{"formula": "In on Si's site near the interface of amorphous SiO₂ on amorphous InGaZnO₄ (model 2)", "case": "a-SiO₂ side, 3.0 Å from interface 1, site with 4 O nearest neighbors", "xc": "HSE", "remark": "one site in one model; a metastable level; this method missed its lab check", "ε_vert(0→-1) − E_VBM(a-InGaZnO₄) [eV]": 2.80, "E_relax after vertical transition (0 → -1) [eV]": 1.94, "mass-weighted distortion ΔQ (0/-1) [amu^½ Å]": 7.8}